Computed values

We ran one-shot HSE06 on r2SCAN+rVV10 orbitals and geometries on a slab model of the antipolar orthorhombic Pbca HfO2 (001) surface (free-standing, 6 cation layers) (indexed on a 10.0 × 5.2 × 5.0 Å cell, bare, doped with 2 N for O and 1 O vacancy per 52 Å² cell, dopants in the second cation layer) (remark: the same calculation in r2SCAN+rVV10 missed its lab check; includes a move of the O vacancy to the surface; includes a rearrangement of a face with the dopants in the middle) and found that its E_seg relative to the film center (negative favors segregation) is -0.601 eV per N.
We ran r²SCAN on a substitutional nitrogen impurity at the oxygen site adjacent to a substitutional hafnium impurity at the silicon site in low quartz (silica) (energetically preferred configuration in each charge state) (remark: the supercell may bias an open shell's anisotropy; depends on the cell's size; not checked against measurements) and found that its ∂E^f/∂ε_biax, (001) plane, tensile ε > 0, q = +2, E_F = VBM is -65 meV/%, its dE_f/dε for uniaxial stress ∥ [100] (ε > 0 in tension, q = +2, E_F = E_VBM, min. over orientations) is -121 meV/% and its formation energy change per unit tensile strain under [100] uniaxial stress, highest value over orientations, q = +2, E_F at the valence band maximum is 74 meV/%.